Sc3SbAs2Se3Te6, sheet by PET-MAD-S 1.6 (machine-learned potential) (remark: doubtful: the cell and its end members may not have kept one structure) => mixing energy relative to isostructural ScSbSeTe₂ and ScAsSeTe₂ sheets -5.434 meV/atom